Computed values

Formula  Symmetry  Case  Theory  Remark  Substitutional energy [eV]
Zr2TiMoC4  P-1, triclinic  germanium at the carbon position (next to 2 Mo, 1 Ti and 3 Zr), 1 of 16 replaced  r2SCAN+SOC  doubtful: it includes the strain energy of another functional's geometry  2.50
Ta3MoS6Se2  Imm2, orthorhombic  bismuth at the tantalum position (next to 4 S and 2 Se), 1 of 6 replaced  optB88-vdW  doubtful: it includes the strain energy of another functional's geometry  4.91
ZrCuGe  P4/nmm  Pt substituting for Cu, 1 in 8  MACE-MPA-0 (machine-learned potential)  -  -1.06
BaPdAgSb2  Cmme, orthorhombic  bismuth at the antimony position (4-fold site), 1 of 12 replaced  r2SCAN+SOC  -  0.41
InAl3P4  R3m, rhombohedral  cadmium at the indium position, 1 of 4 replaced  HSE06  doubtful: it includes the strain energy of another functional's geometry  1.28
Ni3Au4  I4/mmm, tetragonal  gallium at the gold position (13-fold site), 1 of 20 replaced  optPBE-vdW  doubtful: it includes the strain energy of another functional's geometry  -0.68
Sr3Bi2Se6  R-3m, rhombohedral  arsenic at the bismuth position, 1 of 6 replaced  PET-OMat-S+D3(BJ) (machine-learned potential)  -  0.97
Ge6Si3C  I-4m2  N substituting for C, 1 in 5  r²SCAN  -  -0.33
Ca2Pt7GaSi3  I-4m2, tetragonal  arsenic at the silicon position (5-fold site), 1 of 6 replaced  r2SCAN+SOC  doubtful: it includes the strain energy of another functional's geometry  0.87
Hf2AsP  R-3m, rhombohedral  tungsten at the hafnium position, 1 of 32 replaced  MACE-MPA-0 (machine-learned potential)  -  2.75
YRuSi  P4/nmm, tetragonal  titanium at the ruthenium position, 1 of 8 replaced  PET-OMAD-S (machine-learned potential)  -  1.17
chalcopyrite CuAlTe2  -  chromium at the aluminum position, 1 of 8 replaced  optB88-vdW  doubtful: it includes the strain energy of another functional's geometry  1.92
InGa5As6  P-4m2, tetragonal  zinc at the gallium position (site 3 of 3), 1 of 20 replaced  HSE06  -  0.94
Sn2GeSi2  P1, triclinic  gallium at the tin position (site 2 of 4), 1 of 12 replaced  r²SCAN  doubtful  -0.06
HfNb2Cr2N5  R3m, rhombohedral  molybdenum at the chromium position (site 1 of 2), 1 of 8 replaced  OFR2  doubtful: it includes the strain energy of another functional's geometry  -0.10
Ta3WIr4  Pmmm, orthorhombic  platinum at the iridium position (next to 4 Ir, 6 Ta and 2 W), 1 of 16 replaced  r2SCAN+SOC  doubtful: it includes the strain energy of another functional's geometry  -0.14